First-principles data

Q: What does rev-vdW-DF2 give for HfI4 on clean Ta-terminated θ-TaN(0001) (adsorbed as the whole molecule, 1.12 per square nanometre) (remark: partly dissociated, with a bond stretched by over 18%; the surface is metastable, as it has a lower form)?
A: The closest bonding distance of adsorbate Hf to surface Ta is 2.78 Å.